According to HSE06, GeClF3 in Cmc21 has a calculated band-gap energy of 6.5 eV. At the PBE level, monoclinic ZnCs4O3 in C2/c shows a calculated direct gap E_g^dir of 1.77 eV. According to r²SCAN+U, tetragonal CoCuLiF6 in P42nm has an E_f of -2.3 eV/atom. At the PBE level, tetragonal V2CrO6 in P42/mnm shows a ρ of 4.67 g/cc, an energy above the lowest-energy combination of other phases of 39 meV atom⁻¹, an E_coh of 5.95 eV/atom and a N(E_F) of 0.39 per eV per atom. At the PBE0 level, TiVF6 in Fm-3m shows a calculated direct gap E_g^dir of 2.56 eV and a ρ of 2.93 g/cc. According to rev-vdW-DF2, Se8IBr in P1 has a volume of 27 Å³ per atom. According to r²SCAN, rhombohedral InAg4Sm in R3m has a volume of 21 Å³ per atom. At the r²SCAN level, monoclinic BeLiN in P21/c shows a modulus of elasticity in shear of 75 GPa and a Young's modulus of 180 GPa. At the r²SCAN fit to orders, mean field level, orthorhombic FeOF in Pmn21 (transition: Néel) shows a mean-field T_N from exchange constants fitted to magnetic orderings of 1088 K. At the r²SCAN level, cubic Fe4HfSc in F-43m shows a maximum on-site magnetic moment of 2.48 μB, a μ_0M_s of 0.94 T, an absolute value of the spin polarization at E_F of 1 % and an energy of the lowest non-ferromagnetic order relative to the ferromagnetic state of 119 meV per magnetic atom. According to r²SCAN+U, hexagonal RhFeO3 in P63/mmc has an E_f of -1.3 eV/atom. At the PBEsol+DMFT at 600 K level, rhombohedral RuLiO3 in R-3 (double counting: following, kelvin: 600) shows a smaller of the magnetic-ion shares of the valence and conduction band edge states in DMFT, taken as 0 when no gap exists or a wide band sets it of 54 %. According to HSE06, tetragonal Zr2CeGeO8 in I-42m has a calculated direct gap E_g^dir of 3.51 eV. According to PBE, CeScSi-type TiGdGe has a modulus of elasticity in shear of 52 GPa and a Young's modulus of 128 GPa. At the r²SCAN+rVV10 level, monoclinic ZrS3 in P21/m shows a volume of 21 Å³ per atom. According to r²SCAN+U, NiMnTi2O6 in P1 has an E_f of -2.6 eV/atom.